Computed values

reaction MoHCp(CO)3(g) + 5 H2O(g) → Mo(s) + 8 CO(g) + 8 H2(g) / ωB97M-V with measured sublimation enthalpies (remark: this method missed its lab check) / change in enthalpy on reaction, ΔH, at 298 K: 6.63 eV
InBa (Cmcm, #63), r2SCAN structure, axes c < a < b / HSE06 + Boltzmann transport with a constant mean free path (remark: not checked against measurements) / transverse orbital magnetoresistance ratio averaged over three axes for field times mean free path of 100 T nm: 3.5 % / transverse orbital magnetoresistance ratio averaged over three axes for field times mean free path of 1000 T nm: 110 % / ordinary (orbital) longitudinal magnetoresistance averaged over three axes at a field–mean-free-path product of 100 T nm: 1.4 % / ordinary (orbital) longitudinal magnetoresistance averaged over three axes at a field–mean-free-path product of 1000 T nm: 18 %
diamond (C), substitutional In atom, charge +1, 2 unpaired electrons, no free-carrier scattering, 1e20 defects/cm³ / HSE06 (partly with r2SCAN force constants) + T-matrix and Boltzmann transport (remark: the same calculation in r2SCAN missed its lab check on dopants that give free carriers; leaves out scattering by the defect's spin or reorientation; rough, as its spin state depends on the k-points) / κ_lat at room temperature with the defects modeled as pure mass disorder: 571 W/m·K / κ_lat at room temperature with the defect modeled as a pure force-constant perturbation: 564 W/m·K
ZrB2 (P6/mmm, #191), slip by 1/3[11-20] on the (0001) plane, between atomic planes 1.78 Å apart / PBEsol on r2SCAN geometries (remark: not checked against measurements) / unstable stacking energy, atoms relaxed laterally as well as along the fault normal: 3123 mJ/m²